First-principles data

With r²SCAN+SOC, we obtain for a neutral nitrogen interstitial in SrCa2ZnN (strontium calcium zinc nitride) in P4/mmm, tetragonal (30 atoms/cell) a density of states within about 0.4 eV of the Fermi energy of 0.589 states/eV per atom. With GGA-PBEsol, we obtain for the (110) surface plane of Fr2NiCl6 (francium nickel chloride) in Fm-3m, cubic (3.6 Å thick film) an E_vac − E_CBM of 5.41 eV.